Calculated properties

| formula | space group | functional | valence spin splitting [meV] | valence spin splitting coefficient α [eV Å] | conduction spin splitting [meV] | conduction spin splitting coefficient α [eV Å] |
|---|---|---|---|---|---|---|
| YCuSe2 (yttrium copper selenide) | P1 | r2SCAN + spin-orbit coupling | 8 | 0.18 | 0.00 | 0.09 |
| C8H19NO8 | P-1 | r2SCAN + spin-orbit coupling | 0.00 | 0.00 | 0.00 | 0.00 |